Calculations on S impurity at the Sigma 11 (113) symmetric tilt boundary about [11̄0] in fcc Au (1 solute atom per 0.71 nm²) with DFT-r2SCAN (remark: not checked against measurements) yield an E(solute at its most stable site on either fracture surface) − E(solute on a substitutional site in bulk Au) of -1.98 eV.